Computed values

FeAlO3 in P2/c / r²SCAN+U / total magnetic moment per atom 0.00 μB per atom; vs experimental value: FeAlO3 (orthorhombic, Pna21): saturation moment per atom 0.08 μB (powder, approximate, spontaneous magnetization per Fe)
tetragonal AuCu2Pd6 in P42/mnm / r2SCAN / modulus of rigidity (G) 52 GPa / Young's modulus of elasticity 141 GPa